First-principles data

With HSE06, we obtain for Pb8S5SeTe2 in P2/m a computed smallest direct gap of 0.685 eV.
With HSE06, we obtain for Pb4Nb2O9 in P63/m (on the lattice of Ba4Nb2O9) a computed smallest direct gap of 3.638 eV.
With DD-r²SCANH, we obtain for Fr3NaBrCl3 in Amm2 a computed smallest direct gap of 6.805 eV and a median energy of the optical transitions of 13.36 eV.
With GAM, we obtain for ordered LaP0.2Sb0.8 in I4/mmm, #139 (+3.6% biaxial strain in the (001) plane) (remark: doubtful: the gap is so narrow that the bands may be crossed or inverted) a computed smallest direct gap of 0.081 eV.
With TM, we obtain for ordered Sn0.5Ge0.5S0.5Te0.5 in Pm, #6 (-1.5% uniaxial strain along [010]) a computed smallest direct gap of 0.777 eV.
With HSE06, we obtain for In6BAsP2Sb4 in Cm, #8 a computed smallest direct gap of 0.166 eV.
With r²SCANh, we obtain for SnGe4S3Te2 in I4mm a computed smallest direct gap of 0.647 eV.
Calculations on ordered PbSn3Se3.5S0.5 in Cm, #8 with PBEsol0 yield a computed smallest direct gap of 1.640 eV.